When HCl-covered AlN(10-10) (3.2 HCl/nm², initially bare) (0.93 nm² slab cell) is calculated with r2SCAN+rVV10 (remark: from a provisional projection), the mean ICOHP per H–N bond, added H with 1 N neighbours is -8.53 eV and the avg. H-N bond order from ICOBI, added H on 1 N is 0.83.